Computed values

isolated Al(ads) on biaxially strained Ru(0001) (ε = −1.5%, compressive) by r2SCAN+rVV10 (remark: the program warned about an electronic state) -> relative energy of the hcp site with respect to the fcc site -0.107 eV
Ru/Au(111) (single adatom, 3% biaxial tensile strain) by r2SCAN+rVV10 -> relative energy of the hcp site with respect to the fcc site 0.062 eV